{"formula": "UAsS", "sg": "P4/nmm, no. 129", "case": "(100)-oriented surface, 3.8 Å thick film", "xc": "r2SCAN", "net spin moment [μB/atom]": 0.48}
{"formula": "HfNb2CN2", "sg": "I4mm, no. 107", "case": "(100)-oriented surface, 9.4 Å thick film", "xc": "PET-OMAD-S (machine-learned potential)", "E_surf [J/m2]": 2.89}
{"formula": "Pb2Sn2Se3Te", "sg": "Pmmm", "case": "neutral Te vacancy, 32-atom cell, from the pure elements", "xc": "PET-OMat-S (machine-learned potential)", "E_form [eV]": 1.80}
{"formula": "RuPtNi2Al4", "sg": "P4/mmm, no. 123", "xc": "optB86b-vdW", "electronic density of states near the Fermi level (within about 0.4 eV) [states/eV per atom]": 0.386}